Computed values

| Crystal | Case | Functional | Remark | Binding energy of the complex for Al$_{\mathrm{Hf}}$[0] + Lu$_{\mathrm{Hf}}$[0] → (Al$_{\mathrm{Hf}}$–Lu$_{\mathrm{Hf}}$)[0] (> 0 is attractive) [eV] |
|---|---|---|---|---|
| m-hafnium oxide | lutetium on the hafnium site complexed with aluminum on the hafnium site | PBE0 | the host may rearrange around Al_Hf–Lu_Hf(0) | 1.24 |